Computed values

Formula, Space group, Theory, K_0 [GPa]
W3B2, "Cmmm, orthorhombic", r2SCAN, 350
Cu5Si2S7, "Cc, monoclinic", r2SCAN, 87
Bi3AsSe3, "P2_1/m, monoclinic", r2SCAN, 22
Ba3Ca3Mo2N8, "P2_12_12_1, orthorhombic", r2SCAN, 68